Simulation summary

## RuSn (space group Pm-3m), neutral Sn vacancy, 32-atom cell
rVV10 results
remark: doubtful
total magnetization of the cell: 0.171 μ_B
maximum site-projected spin moment: 0.011 μ_B

## MoO3-II, substitutional Bi on the Mo site, 25% Bi doping
r²SCAN+rVV10 results
total magnetization of the cell: 1 μ_B

## Cu2MnSiSe4 (space group I-42m), Sb substituting for Si, 1 in 4
DFT-PBEsol results
total magnetization of the cell: 19 μ_B
maximum site-projected spin moment: 4.137 μ_B

## YGe2NbO8 (space group I-4m2), substitutional Fe on the Ge site (site 1 of 2), site fraction 1/6
DFT-r2SCAN results
remark: doubtful
total magnetization of the cell: 4 μ_B

## AgCu3In4Te8 (space group P1), substitutional Ni on the Cu site (site 1 of 3), site fraction 1/6
DFT-r2SCAN results
total magnetization of the cell: 1 μ_B
maximum site-projected spin moment: 0.849 μ_B

## AuAlS2 (space group P42/m), neutral Au vacancy, 32 atoms per supercell
r²SCAN+D3(BJ)-ATM results
total magnetization of the cell: 1 μ_B
maximum site-projected spin moment: 0.294 μ_B

## KMo2O2Cl7 (space group C2/c), substitutional S on the Cl site (site 4 of 4), site fraction 1/14
WC results
total magnetization of the cell: 3 μ_B
maximum site-projected spin moment: 0.797 μ_B

## Nb2Mo2S3Se5 (space group P3m1), substitutional Cr on the Nb site (site 2 of 2), site fraction 1/6
rVV10 results
remark: doubtful
total magnetization of the cell: 1.886 μ_B

## WO3 (space group P-421m), substitutional Sn on the W site, site fraction 1/8
DFT (LDA) results
remark: doubtful: the moment doesn't fit the electron count, so bands are partly filled on this k-mesh
total magnetization of the cell: 0.617 μ_B
maximum site-projected spin moment: 0.062 μ_B

## CsRbTe3 (space group Cc), substitutional Sb on the Te site (5-fold site), site fraction 1/18
DFT-r2SCAN results
total magnetization of the cell: 1 μ_B
maximum site-projected spin moment: 0.228 μ_B

## Li2MgCoF6 (space group R3), substitutional Pb on the Li site (6-fold site), site fraction 1/8
r²SCAN+rVV10 results
total magnetization of the cell: 11 μ_B
maximum site-projected spin moment: 2.556 μ_B

## SiC, P substituting for Si in a sheet, 2.78% P
DFT-r2SCAN results
total magnetization of the cell: 1 μ_B
maximum site-projected spin moment: 0.152 μ_B

## HCoOCl (space group P63mc), substitutional Fe on the Co site, 25% Fe doping
PBEsol+U results
remark: doubtful: the cell isn't fully relaxed
total magnetization of the cell: 13 μ_B
maximum site-projected spin moment: 3.875 μ_B

## Cu2HgSnS4 (space group I-42m), substitutional Mo on the Hg site, site fraction 1/4
DFT-HSE06 results
remark: doubtful
total magnetization of the cell: 2 μ_B

## AsOF (space group Pna21), substitutional Sn on the As site, site fraction 1/8
rev-vdW-DF2 results
total magnetization of the cell: 1.002 μ_B
maximum site-projected spin moment: 0.440 μ_B

## Ta2O5 (space group Cmmm), Sc substituting for Ta, 1 in 12
PBEsol+U results
remark: doubtful: the moment doesn't fit the electron count, so bands are partly filled on this k-mesh
total magnetization of the cell: 0.813 μ_B
maximum site-projected spin moment: 0.344 μ_B